Computed values

Task: estimate the r2SCAN+rVV10 result for a shorted capacitor of polar (Pca21) ZrO2 (001) between W(110) electrodes (8 cation planes thick, bcc W strained to fit the film, abrupt single-domain model, polarization counted from cubic fluorite, polarized from bottom to top, with one O moved from the film's outermost layer into the electrode at the bottom interface, one per 80 Å², neutral cell, planes counted from the interface that the polarization points away from) (remark: not checked against measurements).
Answer: average cation charge from Bader analysis in cation layer 7 2.67 e and average cation charge from Bader analysis in cation layer 8 2.29 e

Q: What does r2SCAN+rVV10 give for the short-circuited CoSi2/o-Hf0.5Zr0.5O2/CoSi2 heterostructure (polar Pca2_1 phase, Si-terminated electrodes, all layers (001)-oriented) (8 cation planes thick, ordered alloy, fluorite-type CoSi2 strained to fit the film, abrupt single-domain model, polarization counted from cubic fluorite, with 1/2 H added for each outermost cation at its top interface, polarized away from the top interface, planes counted from the interface that the polarization points away from) (remark: not checked against measurements; the electrode is strained by up to 5.1%)?
A: The average cation charge from Bader analysis in cation layer 7 is 2.66 e and the average cation charge from Bader analysis in cation layer 8 is 2.30 e.